First-principles data

Calculations on the (100) facet of Cr7V in I4/mmm (4.0 Å thick) with PET-OMat-S (machine-learned potential) yield a surface energy of 3.09 J m⁻². With r2SCAN meta-GGA, we obtain for neutral V_{Ge} (site 2 of 3) in ordered Sn0.5Ge0.5 in P-1 (germanium-rich, 24 atoms/cell) a formation enthalpy of 1.74 eV. With optB88-vdW, we obtain for Ir6Zr2HfSc3 in Cmmm (remark: doubtful: it includes the strain energy of another functional's geometry) a ΔH_mix relative to ScHfIr2 (P4/mmm) and ScZrIr2 (P4/mmm) of 1.523 meV per atom. With rVV10, we obtain for a neutral S vacancy (site 5 of 5) in TaW3S5Se3 in Pm (24-atom cell, from the pure elements) a formation enthalpy of 2.95 eV. Calculations on L12 Pd3Mn in Pm-3m with HSE06 hybrid DFT (remark: doubtful: it includes the strain energy of another functional's geometry) yield a formation enthalpy of -0.50 eV atom⁻¹. Calculations on the (110) facet of Co3WTi4 in P4/mmm (8.5 Å thick) with DFT (PBEsol) yield a work function Φ of 4.35 eV. With DFT (PBEsol), we obtain for neutral Ga_{Al} (site 1 of 3) in ordered Ga0.25Al0.75As in R3m (-2% biaxial strain in the (0001) plane (cubic {111}), 32-atom supercell, referenced to the pure elements) a formation enthalpy of 0.25 eV. With r2SCAN meta-GGA, we obtain for Zn substituting for Cu in KCuH2 in I-42d (1 in 8) a unit-cell parameter a of 5.393 Å, a c lattice constant of 7.568 Å, an average distance from the dopant site to its 4 nearest neighbors of 1.718 Å and a volume change per atom of 3.204 %. Calculations on Cd3LaMg2 in Amm2 with PET-OMat-S (machine-learned potential) yield a formation enthalpy of -0.18 eV atom⁻¹. Calculations on the (100) facet of V5Ti in Cmmm (4.3 Å thick) with r²SCAN+D3(BJ)-ATM yield a surface energy of 2.69 J m⁻². Calculations on Hf_{Ti} in RhTiAs in Pnma (sublattice concentration 1/8) with DFT (PBEsol) (remark: doubtful: the average over energy may be far from the value at the Fermi level itself, and can even change the other way) yield an average DOS within approximately ±0.4 eV of the Fermi level of 0.449 states/eV per atom. With r2SCAN meta-GGA, we obtain for MgRaPH in P3m1 a volume of 22.8 Å3/atom. With r²SCAN+rVV10, we obtain for Pb_{Mo} in Mo2Ta3 in I4/mmm (sublattice concentration 1/10) an average DOS within approximately ±0.4 eV of the Fermi level of 0.679 states/eV per atom. With DFT (PBEsol), we obtain for the (100) surface of Mg2Cd3Te5 in C2 (5.1 Å film) an ionisation energy of 5.63 eV. Calculations on the (100) surface of Sc2Te3 in Fddd (6.1 Å film) with r2SCAN meta-GGA yield an ionisation energy of 4.94 eV. With r²SCAN+D3(BJ), we obtain for the (11-20) facet of AlYCO in P63mc (6.9 Å thick) an ionisation energy of 3.53 eV. With DFT (PBEsol), we obtain for the (111) facet of L12 Pd3V (4.4 Å thick) a surface energy of 1.78 J m⁻². With HISS, we obtain for a two-dimensional crystal of ordered WS1.5Te0.5 in C2/m (2-layer) an ionisation energy of 4.78 eV. With DFT (PBEsol), we obtain for the (001) facet of SnTi4Te8 in F-43m (5.6 Å thick) a magnetization M of 0.00 μB/atom. With r2SCAN meta-GGA, we obtain for FeTa5 in P4/mmm a unit-cell parameter a of 3.206 Å, a c lattice constant of 9.843 Å, a ρ of 15.77 g/cm^3, a mean nearest-neighbour distance of 2.772 Å and a shortest interatomic distance d_min of 2.714 Å. Calculations on ordered BaSr0.75Ca0.25Bi in I-42m with HSE06 hybrid DFT yield a volume of 42.2 Å3/atom. Calculations on Mg2Cd8S6Te3Se in Pm with PET-OMAD-S (machine-learned potential) yield a Hill-averaged shear modulus G_H of 15.29 GPa, an aggregate Young's modulus Y (VRH) of 41.63 GPa, a maximum zone-centre phonon frequency ω_max of the modelled cell of 307.9 1/cm, a ΔH_mix relative to MgCd4S3Se2 (R3m) and MgCd4S3Te2 (R3m) of 5.248 meV per atom, a Poisson's ratio (Voigt–Reuss–Hill average) of 0.361 and a longitudinal wave velocity of the polycrystalline aggregate of 3.811 km/s. With LAK, we obtain for neutral H_{i} in GaCo2AgF8 in Cmmm (24-site supercell) (remark: not the ground state) a total spin magnetic moment of the cell of 11.07 Bohr magnetons and a largest on-site spin moment of 2.601 Bohr magnetons. With r2SCAN meta-GGA, we obtain for a neutral H interstitial in BaPdSn in P213 (24-atom cell) a displacement d_max of the most displaced host atom of 0.220 Å. With BEEF-vdW, we obtain for the (001) facet of EuH2 in Pnma (6.9 Å thick) a magnetization M of 2.33 μB/atom. Calculations on Fe5Ir in P4/mmm with PET-OMat-S (machine-learned potential) yield an elastic stiffness constant C44 of 110.8 GPa, a Poisson's ratio (Voigt–Reuss–Hill average) of 0.263, a longitudinal wave velocity of the polycrystalline aggregate of 4.953 km/s, a transverse acoustic velocity v_T in polycrystalline form of 2.810 km/s and an elastic-constant Debye temperature T_D of 404.4 K. With DFT (PBEsol), we obtain for the (11-20) facet of NbRbCl6 in R-3m (4.8 Å thick) an EA of 5.04 eV. With vdW-DF3-opt2, we obtain for neutral V_{W} (next to 6 Se) in ordered TaWS0.5Se3.5 in P3m1 (48-atom supercell, elemental reference states) (remark: doubtful: it includes the strain energy of another functional's geometry) a formation enthalpy of 4.59 eV. In experiments on Ta (bcc, Im-3m), the mean surface energy is 2.9 J/m² (value for 0 K). With r2SCAN meta-GGA, we obtain for the (311) surface of Ta in Im-3m (6.4 Å film) a surface energy of 2.93 J m⁻². Calculations on neutral B_{i} in Sn4As3S in Cmmm (32-atom supercell, elemental reference states) with HSE06 hybrid DFT (remark: doubtful: it includes the strain energy of another functional's geometry) yield a formation enthalpy of 1.42 eV. Calculations on neutral C_{i} in Ta2HfK3O9 in P-3m1 (45-site supercell) with r²SCAN-L (remark: doubtful: the average over energy may be far from the value at the Fermi level itself, and can even change the other way) yield an average DOS within approximately ±0.4 eV of the Fermi level of 0.061 states/eV per atom. Calculations on the (001) surface of MnNiP in P4/nmm (11.6 Å film) with DFT (PBEsol) yield a magnetization M of 0.94 μB/atom.